{"compound": "zinc-blende GaSb", "space_group": "F-43m", "system": "Sn on Ga's site, charge +1", "method": "r²SCAN", "off-center displacement of Sn [Å]": 0.00}
{"compound": "ZB InAs", "system": "tin incorporated on the arsenic sublattice, charge state -1", "method": "r²SCAN", "off-center displacement of Sn [Å]": 0.01}
{"compound": "ZnInGaO4", "space_group": "R3m", "system": "Sn on Ga's site, ordered model, charge +1", "method": "r²SCAN", "off-center displacement of Sn [Å]": 0.01}
{"compound": "wurtzite AlN", "system": "tin incorporated on the aluminum sublattice, charge state -1", "method": "r²SCAN", "off-center displacement of Sn [Å]": 0.11}
{"compound": "ZB GaAs", "system": "tin incorporated on the arsenic sublattice, charge state -1", "method": "r²SCAN", "off-center displacement of Sn [Å]": 0.00}
{"compound": "zinc blende InP", "system": "tin incorporated on the phosphorus sublattice, charge state -1", "method": "r²SCAN", "off-center displacement of Sn [Å]": 0.01}